First-principles data

Cu3Co2RhO6 [C2/m, monoclinic], gap: HSE06, wavelength: 235, period: 100, width: 30, height: 150; r2SCAN+U with the gap of HSE06, with independent particles; film's refractive index n at 235 nm: 3.23; film's extinction coefficient k at 235 nm: 1.51